First-principles data

PbCu3V2O8Cl2 in Ibam
functional: r²SCAN
rms vibrational amplitude of Cl in the a direction at 298 K: 0.129 angstrom
r.m.s. amplitude of vibration of chlorine parallel to the b axis at 298 K: 0.121 angstrom
root mean square atomic displacement (Cl, ∥ c, 298 K): 0.127 angstrom

Sc2(SeO3)(SeO4)(TeO3) in P21/c
functional: r²SCAN
rms vibrational amplitude of Se in the a direction at 298 K: 0.085 angstrom
r.m.s. amplitude of vibration of selenium parallel to the b axis at 298 K: 0.092 angstrom
root mean square atomic displacement (Se, ∥ c, 298 K): 0.095 angstrom
rms vibrational amplitude of O in the a direction at 298 K: 0.110 angstrom
r.m.s. amplitude of vibration of oxygen parallel to the b axis at 298 K: 0.121 angstrom
root mean square atomic displacement (O, ∥ c, 298 K): 0.131 angstrom